Calculated properties

When Ge2 Hf1 N4 (space group Pm) (+4.5% biaxial strain in the (010) plane, other dimensions held) is calculated with DFT (PBEsol) (remark: doubtful), the hole eff. mass (directional harmonic avg.) is 1.573 m₀ and the strain-induced change in total energy is 56.97 meV/atom.
When Cd1 Mg1 O4 Zn2 (space group Amm2) (+2.4% biaxial strain in the (001) plane, other dimensions held) is calculated with PBEsol+D3, the hole eff. mass (directional harmonic avg.) is 0.493 m₀, the strain-induced change in total energy is 12.93 meV/atom and the average in-plane stress (tensile positive) is 6.343 GPa.
We ran r2SCAN meta-GGA on Hf1 O2 S1 Sn1 (space group P4/mmm) (at 2 GPa) and found that its hole eff. mass (directional harmonic avg.) is 0.127 m₀.
We ran DFT (PBE) on Mg3ZnO4 (space group Pmmm) and found that its hole eff. mass (directional harmonic avg.) is 1.532 m₀.